Simulation summary

According to transition-state theory on r²SCAN+rVV10 (no better than guessing on published processes), the initial uptake of bis(ethylcyclopentadienyl)ruthenium after the inhibitor trimethoxy(propyl)silane (100 Pa; a layer with a one-molecule gap in each cell wherever it stays) on clean Ru(0001) vs. amorphous Ta2O5 with 4.7 OH/nm² (precursor pressure of 10 Pa) (remark: this method missed its lab check on sticking probabilities; first steps on ideal surfaces, not a film's selectivity; one patch of a glass that a learned potential made; the slab has a lower form; this approach missed its lab check on selectivity; uptake on Ta2O5 is rough) has a log10 of the uptake rate on Ru(0001) over that on Ta2O5 (250 °C) of 14.1.